First-principles data

[r²SCAN] Co occupying an Al site at the coincidence-site-lattice Σ7 (321)[-111] symmetric tilt boundary in CsCl-type RuAl, substituting for Al 2.2 Å from the boundary plane, one solute atom per 1.00 nm² (remark: not checked against measurements): segregation energy from a substitutional site in bulk RuAl (negative if bound) = -0.09 eV
[r2SCAN+rVV10//rev-vdW-DF2] the reaction Si3H8* → SiH3SiHSiH3* + H* on Si-terminated tetragonal MoSi2(112) precovered with 4.0 N(CH3)2 per nm², 1.24 nm² cell (remark: not checked against measurements): reaction energy (each species adsorbed separately) = -0.15 eV
[harmonic transition-state theory on rev-vdW-DF2] the reaction Ru(CH2CHCHCH2)(PhEt)* → Ru(CH2CHCHCH2)* + PhEt* on Ru(10-15) precovered with 5.9 O per nm², 1.69 nm² cell, PhEt: ethylbenzene (remark: this method missed its lab check on clean surfaces' barriers; the layer rearranges into a higher form than its reference, and a lower one may exist; the search may have missed a lower arrangement of the layer; a lower path, on which other bonds change too, may exist; only an estimate, as no saddle converged; may be too fast, as any rise to the separated fragments isn't counted): log10 of the forward rate constant in s⁻¹ (200 °C) = 7.2, log10 of the forward rate constant in s⁻¹ (300 °C) = 8.1, log10 of the forward rate constant in s⁻¹ (400 °C) = 8.8, log10 of the reaction probability per collision from the gas (300 °C, if the layer doesn't block it) = 0.0
[r2SCAN+rVV10] AlN:Mg,Hf (8.33 and 8.33 cat%, respectively), layered hexagonal structure with the layers fixed flat, clamped to the wurtzite phase's (0001) plane at -1% biaxial strain, one quasi-random Al40Mg4Hf4N48 cell: volume per cation site = 19.33 Å³, c/a ratio = 1.443, mean in-plane stress (positive if tensile) = -36.2 GPa
[RPBE on r2SCAN geometries] Ti5Si3 (space group P63/mcm), In on Si's site (remark: not checked against measurements): solution energy (against bulk In and bulk Si) = 2.35 eV
[r2SCAN+rVV10] bare β-Si3N4(10-10), surface N atom (bonded to 3 Si, and to Hf of the adsorbate; level with the adsorbate-free surface's top heavy atom; one of 2 alike) beside intact adsorbed HfCl4, coverage 0.76 per nm² (remark: partly dissociated, with a bond stretched by over 18%; at best metastable, as a reacted form is lower): shortest bond length N-Si = 1.75 Å, longest bond length N-Si = 1.84 Å, bond length N-Hf (to the adsorbate) = 2.33 Å
[rev-vdW-DF2 on r2SCAN+rVV10 geometries] single H atom on free-standing single-layer 1H-WSe2 with a monovacancy in the upper Se plane, where it lands from above: net spin moment = 1 μB
[r²SCAN] Cr at the coincidence interface of Ru(0001) with Ti-terminated TiN(111), one solute atom per 1.01 nm², matched at 16:13 surface cells, rotated by 13.9°, TiN strained by 0.3% and 0.3% (remark: not checked against measurements; an idealized interface, with no sites tried inside the TiN; the conductor would break within itself first): free-surface segregation energy from a substitutional site in bulk Ru (negative if bound) (solute on the Ru fracture surface) = -0.42 eV